polar orthorhombic (Pca21) Hf0.5Zr0.5O2 with Gd on 6.25% of the cation sites and F on 3.12% of the anion sites (stress-free, one quasi-random Hf15Zr15Gd2O62F2 cell, uniform polarization reversal through the tetragonal structure) was studied in r2SCAN+rVV10 (remark: 4f levels left out), where its volume per cation site (at the transition state) equals 34.06 Å³ and its calculated band gap (at the transition state) equals 4.80 eV. The recoil ejection of Cl from the surface of initially adsorbate-free TiN(100) slab with Cl added at an areal density of 5.6 nm⁻² (outermost Cl coordinated to 1 Ti of the surface, one run after a 4.23 eV kick straight out along the normal, lateral cell area 0.71 nm², 0 K) was studied in r2SCAN molecular dynamics, where its greatest force pulling the Cl back equals 2.40 eV/Å, its rise of the Cl at the greatest force equals 0.59 Å, its angle of its flight from the normal (as the Cl comes clear) equals 0 degrees, its kinetic energy of its lateral motion (as the Cl comes clear) equals 0.00 eV, its kinetic energy of the slab (as the Cl comes clear) equals 0.48 eV and its largest displacement in the slab (as the Cl comes clear) equals 0.23 Å. Within CCSD(T)//ωB97X-D3(BJ), the gas-phase dissociative ionization e⁻ + ScEtCl2 → ScCl2⁺ + C2H5 + 2 e⁻ (remark: not checked against measurements) is found to have a thermochemical threshold energy at 0 K of 10.16 eV. the gas-phase electron-impact dissociative ionization MoH₄ + e⁻ → MoH₃⁺ (rearranged) + H + 2e⁻ was studied in ωB97M-V//ωB97X-D3(BJ) (remark: not checked against measurements), where its thermochemical threshold energy at 0 K equals 9.95 eV. Within optB88-vdW//rev-vdW-DF2, the IrCl(CO)₃* + Zn* → Ir(CO)₃* + ZnCl* step on the (111) surface of Ir (remark: this method puts whole depositions too far uphill) is found to have a reaction energy (each species adsorbed separately) of -0.43 eV. An O atom (bonded to 2 In and 1 Ga; 3.71 Å from the defect) at an O vacancy (charge +2; the missing O was bonded to 2 In and 2 Zn; nearest metals Zn at 2.3 Å, In at 2.5 Å, Zn at 2.6 Å, In at 3.1 Å and In at 3.3 Å) in amorphous In-Ga-Zn oxide (In:Ga:Zn = 4:2:3) was studied in r²SCAN (remark: not checked against measurements; a learned potential made the glass; without the cell's charged background, about 0.2 eV higher per unit of positive charge; with the core hole its sign may differ), where its initial-state O 1s binding-energy shift (relative to its element's mean in the defect-free film) equals -0.21 eV and its initial-state O 1s binding-energy shift (relative to the same atom without the defect) equals 0.18 eV. Within RPBE//rev-vdW-DF2, Al/Rh-terminated RhAl(110) with adsorbed CH₃CHO (remark: the same calculation in rev-vdW-DF2 missed its lab check) is found to have an adsorption energy (negative if bound) of -0.09 eV and a formation energy (against CH4(g), H2O(g) and H2(g)) of 2.61 eV. Within HSE06, In-site Ge near the a-HfO₂/a-In₂O₃ interface (at a depth of 3.1 Å in amorphous In₂O₃ from interface 1) (remark: one site in one model; one charge is only metastable; the glass itself may hold the carrier; includes a wider rearrangement of the stack; this method missed its lab check) is found to have a transition level above valence band of amorphous In2O3 (+3/+2) of 2.06 eV. Within r²SCAN, the point defect Clᵢ in 4H-silicon carbide (P6₃mc) (in the lowest-energy configuration along its migration path) (remark: not checked against measurements) is found to have a relaxation volume (charge +1, Fermi level at the valence band top) of 17.0 Å³ and a relaxation volume (charge +1, Fermi level at the conduction band bottom) of 17.4 Å³. The reaction Mo(NMe2)4 → Mo(NMe2)3* + NMe2* (with further changes of bonds; Mo(NMe2)4 = tetrakis(dimethylamido)molybdenum) on Cu₂O(100) model of the Cu native oxide, with 5.6 bridging OH sites per nm² (simulation cell cross-section 1.43 nm²) was studied in HSE06-D3(BJ)//r2SCAN+rVV10 (remark: not checked against measurements; other bonds change too), where its reaction energy (from the separated reactants to the adsorbed products) equals -1.63 eV. Within PW6B95-D3(BJ)//ωB97X-D3(BJ), the gas-phase abstraction HfI4 + SiH3 → HfI3 + SiH3I (remark: the same calculation in ωB97M-V missed its lab check on activation energies; the saddle lies below the separated products; a lower saddle may exist; strong spin-orbit coupling is left out) is found to have an activation enthalpy at 298 K (from separated reactants, doublet path) of 22.5 kJ/mol. A free-standing 0.21 nm thick (110) film of IrAl (Pm-3m) (1 atomic layer, 300 K, current along [1-10]) was studied in r²SCAN (remark: not checked against measurements; magnetic here, unlike the bulk, perhaps spuriously), where its ballistic conductance per width (Fermi level shifted by -0.2 eV) equals 4.09 G₀/nm, its ballistic conductance per width (Fermi level shifted by -0.1 eV) equals 3.96 G₀/nm, its ballistic conductance per width (Fermi level shifted by +0.1 eV) equals 3.89 G₀/nm and its ballistic conductance per width (Fermi level shifted by +0.2 eV) equals 3.85 G₀/nm. Within HSE06, migration of the N(O)–V(O) pair in bromellite (beryllium oxide) (path: the lowest for long-range travel within one plane, charge +1) (remark: not checked against measurements) is found to have a migration barrier of 2.58 eV. Within r2SCAN+rVV10//rev-vdW-DF2, the (130) facet of orthorhombic scandium monosilicide (Cmcm) (outer planes as cut: Si/Si/Sc/Sc at depths of 0.0/1.3/1.7/2.1 Å, axes: 4.0 × 9.9 × 3.7 Å) (remark: not checked against measurements) is found to have a surface energy (at mid-range chemical potentials) of 2.70 J/m². an isolated pair of neutral V and Sb atoms (lowest electronic state found, head-on collision, by centre-of-mass energy) was studied in scalar-relativistic ωB97M-V (remark: not checked against measurements), where its distance of closest approach (at 1 eV) equals 1.972 Å, its distance of closest approach (at 3 eV) equals 1.866 Å, its distance of closest approach (at 10 eV) equals 1.660 Å, its distance of closest approach (at 30 eV) equals 1.414 Å, its distance of closest approach (at 100 eV) equals 1.126 Å and its distance of closest approach (at 300 eV) equals 0.855 Å. The point defect B(Si) in hexagonal vanadium disilicide (P6₂22) was studied in GGA-PBEsol (remark: not checked against measurements), where its formation energy relative to that of B's most stable site (extreme V-rich limit, where a native defect costs no energy) equals 0.00 eV, its formation energy relative to that of B's most stable site (extreme Si-rich limit, where a native defect costs no energy) equals 0.83 eV and its formation energy relative to that of B's most stable site (chemical potentials midway between their two extremes) equals 0.00 eV. the gas-phase reaction Zn(C2H5)(acac) → Zn(acac) + C2H5 (acac: acetylacetonate) was studied in PBE0-D3(BJ) (remark: not checked against measurements), where its reaction enthalpy at 298 K equals 272.7 kJ/mol and its reaction entropy at 298 K and 1 bar equals 180 J/(mol K). Within r2SCAN+rVV10, a single chlorine atom adsorbed on the clean α-MoO₃(010) surface (coverage of 0.77 × 10¹⁴ cm⁻²) is found to have a deformation energy of the surface of 0.02 eV, an interaction energy of the deformed adsorbate and surface of -0.24 eV, a nonlocal dispersion term of the adsorption energy of -0.12 eV and a zero-point energy change on adsorption of 0.01 eV. One CO molecule in hydrogenated amorphous silicon (a-Si:H) containing 10% hydrogen (H₁₂Si₁₀₈ supercell) (solute at rest in its lowest-energy site in one amorphous cell, centred 2.5 Å from the nearest atom of the solute-free host, minimum solute–host separation r(O–H) = 2.53 Å) was studied in r2SCAN+rVV10 (remark: a learned potential made the glass; for the intact gas, which may also react with the glass), where its harmonic wavenumber of the guest with the glass held still (highest mode) equals 2150 cm-1, its harmonic wavenumber of the guest with the glass held still (2nd highest mode) equals 140 cm-1, its harmonic wavenumber of the guest with the glass held still (3rd highest mode) equals 120 cm-1, its harmonic wavenumber of the guest with the glass held still (4th highest mode) equals 120 cm-1, its harmonic wavenumber of the guest with the glass held still (5th highest mode) equals 80 cm-1 and its harmonic wavenumber of the guest with the glass held still (6th highest mode) equals 60 cm-1. The etch step (*O)2SiF2 + CF4(g) → (*O)SiF3 + *OCF3 (CF4 breaking the Si-O back bond) on (0001)-oriented α-quartz (SiO₂) with surface fluorine at an areal density of 9.7 atoms/nm² (supercell cross-section 1.44 nm²) was studied in HSE06-D3(BJ)//r2SCAN+rVV10 with a ωB97M-V cluster correction (remark: r2SCAN+rVV10 missed its lab check on barriers), where its activation barrier (from the adsorbed state) equals 4.09 eV, its transition-state energy (relative to the separated reactants) equals 3.95 eV, its reverse barrier equals 2.31 eV and its overall barrier (largest rise from any state to a later one) equals 4.09 eV. Within r²SCAN, orthorhombic InNi₂Lu₂ (Cmmm) (relaxed using the r2SCAN functional, c the shortest axis and b the longest) is found to have a ballistic conductance per area (across the (001) plane) of 0.549 ×10¹⁵ S/m², a ballistic conductance per area (across the (100) plane) of 0.630 ×10¹⁵ S/m², a ballistic conductance per area (across the (010) plane) of 0.314 ×10¹⁵ S/m², a ballistic conductance per area (across the (110) plane) of 0.624 ×10¹⁵ S/m², a ballistic conductance per area (across the (101) plane) of 0.682 ×10¹⁵ S/m² and a ballistic conductance per area (across the (011) plane) of 0.554 ×10¹⁵ S/m². Within r2SCAN ΔSCF on r2SCAN+rVV10 geometries, a surface Ni atom (bonded to H and 4 Si, and to Si of the adsorbate; 0.1 Å above the adsorbate-free surface's top heavy atom) beside reacted SiH3 (split into SiH2 (on Ni and Si) and H (on Si)) on clean NiSi(010) slab (Miller indices referred to the Pnma cell with b shortest) (coverage 0.89 × 10¹⁴ cm⁻²) (remark: its lab check passed, but had no case like this; the thin slab distorts; the surface is metastable, as it has a lower form; its calibration, in a metal, may not carry over; other products may be lower) is found to have a core-level Ni 2p3/2 binding energy (from the Fermi level, calibrated to one measured line) of 853.03 eV. Sc-substituted wurtzite AlN (25% cation-site substitution) ((0001) epitaxial film, biaxial strain of -2%, alloy modelled by one Al₃₆Sc₁₂N₄₈ SQS, spatially uniform P reversal passing through hexagonal BN-like layers) was studied in GGA-PBEsol, where its spontaneous polarization (half the charge switched along c) equals 127.9 μC/cm². 1/2[110](001) slip in cubic GaNi₃ (Pm3̄m) (cut between adjacent atomic planes with a spacing of 1.77 Å) was studied in RPBE on r2SCAN geometries (remark: not checked against measurements), where its unstable stacking fault energy (relaxed only along the normal) equals 917 mJ/m² and its fault energy after the whole slip (relaxed only along the normal) equals -26.3 mJ/m².